Computed values

Task: estimate the PBEsol result for ordered Cd₀.₅Hg₀.₅Te (P3m1).
Answer: unit cell dimension a 4.596 Å, c-axis length 7.533 Å, theoretical density 6.847 g/cm³ and nearest-neighbor distance averaged over all atoms 2.816 Å

Q: What does PBEsol give for D022 NbAl3 (I4/mmm) (remark: without LO-TO splitting)?
A: The highest Γ-point phonon frequency is 361 cm⁻¹.

Q: What does PET-OMAD-S (machine-learned potential) give for Ba₂GaO₆Ta (P4/mmm) (remark: without LO-TO splitting)?
A: The highest Γ-point phonon frequency is 691 cm⁻¹.

Task: estimate the PBEsol result for Ni6TlAlN2 (P4/mmm) (+1.5% biaxial strain in the (001) plane).
Answer: out-of-plane strain ε_⊥ for the (001) orientation -1.454 %

Task: estimate the PBE result for a two-dimensional (2D) nanosheet of NbSTe (remark: doubtful).
Answer: electron work function 5.36 eV

Q: What does PBE give for CuMn₂SSe₂ (P3m1)?
A: The DOS near E_F (about ±0.2 eV) is 0.372 states/eV per atom, the spin polarization near E_F is 19.58 % and the largest single-site spin moment (m_max) is 4.510 μ_B.

Task: estimate the PBEsol result for CLi (F4̄3m).
Answer: theoretical density 1.230 g/cm³, nearest-neighbor distance averaged over all atoms 2.025 Å, unit cell dimension a 4.677 Å and minimum Li–neighbor distance d_min 2.025 Å
Experiment gives CLi (orthorhombic, Immm) a density of 1.3 g/cm³.

Q: What does PBEsol give for S₅SeZn₆ (P4̄m2) (uniaxial ε_[110] = +4.5%, ε_⊥ = 0)?
A: The nearest-neighbor distance averaged over all atoms is 2.368 Å, the minimum first-shell coordination distance d_min of S is 2.360 Å and the distance from sulfur to the furthest atom in its first coordination sphere is 2.362 Å.